Simulation summary

- the aqueous conversion of [Zn(C2H2N3)(C2H3N3)(H2O)4]⁺ (octahedral, singlet, ligand bound by 2 ring N, protonated at ring N) to [Zn(C2H2N3)(C2H3N3)(H2O)3]⁺ (trigonal bipyramidal, singlet, ligand bound by 2 ring N, protonated at ring N), balanced by liquid water; ligand, in any protonation state: 1,2,4-triazole: LC-ωPBE-D3(BJ)/SMD//B3LYP-D4 with no outer waters (remark: not checked against measurements) standard Gibbs energy change at 25 °C -10.8 kJ mol⁻¹
- the aqueous conversion of [Mo(C6H4O2)(H2O)4]⁺ (octahedral, quartet, ligand bound by 2 phenolic O) to [Mo(C6H5O2)(OH)(H2O)4]⁺ (octahedral, quartet, ligand bound by 1 phenolic O, protonated at phenolic O), balanced by liquid water; ligand, in any protonation state: catecholate: r²SCAN-D4/SMD//B3LYP-D4 with no outer waters (remark: not checked against measurements; a structure keeps a stray imaginary mode) standard Gibbs energy change at 25 °C 25.0 kJ mol⁻¹
- aqueous conversion of [WO3(C3H4O3)]²⁻ (distorted trigonal bipyramidal, singlet, ligand bound by 1 alcohol O and 1 carboxyl O) to [WO3(C3H4O3)(H2O)]²⁻ (octahedral, singlet, ligand bound by 1 alcohol O and 1 carboxyl O), balanced by liquid water; ligand, in any protonation state: L-lactate: ωB97M-V/SMD//B3LYP-D4 with no outer waters (remark: not checked against measurements) standard Gibbs energy change at 25 °C 21.0 kJ mol⁻¹
- aqueous conversion of [WF3(OH)(H2O)2] (octahedral, triplet) to [WF3(OH)(H2O)2] (octahedral, singlet): LC-ωPBE-D3(BJ)/SMD//B3LYP-D4 with no outer waters (remark: not checked against measurements) standard Gibbs energy change at 25 °C 72.2 kJ mol⁻¹